Computed values

We ran r2SCAN+rVV10 on CdIn2I2Br2 (C2/m) and found that its cell volume per atom is 35.0 Å3/atom.

When SrPd3 (R-3m) is calculated with r2SCAN meta-GGA, the cell volume per atom is 19.3 Å3/atom.

When La3Ir3Ga2 (Cmcm) is calculated with r2SCAN meta-GGA, the cell volume per atom is 22.3 Å3/atom.

When C14H8N6O4Pb (P21212) is calculated with r2SCAN+rVV10, the cell volume per atom is 9.7 Å3/atom.

When RbHg2InF8 (P-1) is calculated with r2SCAN meta-GGA, the cell volume per atom is 16.9 Å3/atom.

We ran r2SCAN+rVV10 on Cd2GeI6 (R-3m) and found that its cell volume per atom is 35.8 Å3/atom.

When NaAg2PtBr8 (P2/m) is calculated with r2SCAN+rVV10, the cell volume per atom is 26.8 Å3/atom.

We ran r2SCAN meta-GGA on ZrAu6In (C2/m) and found that its cell volume per atom is 18.3 Å3/atom.

We ran r2SCAN+U+rVV10 on BiFe2I8 (Cm) and found that its cell volume per atom is 40.6 Å3/atom.

When Mg2PbBi2 (P-3m1) is calculated with r2SCAN+rVV10, the cell volume per atom is 30.7 Å3/atom.

We ran r2SCAN meta-GGA on Mg2MoB6 (P6/mmm) and found that its cell volume per atom is 9.0 Å3/atom.

When Sr2NiCu (P63/mmc) is calculated with r2SCAN+rVV10, the cell volume per atom is 29.3 Å3/atom.

We ran r2SCAN+U on K3Na3PuI8 (R-3m) and found that its cell volume per atom is 41.4 Å3/atom.

When Tl2ZrI8 (C2/m) is calculated with r2SCAN+rVV10, the cell volume per atom is 42.6 Å3/atom.

We ran r2SCAN meta-GGA on Mg2Fe3As (R-3m) and found that its cell volume per atom is 14.5 Å3/atom.

We ran r2SCAN meta-GGA on Sr4HgF10 (I4/m) and found that its cell volume per atom is 15.8 Å3/atom.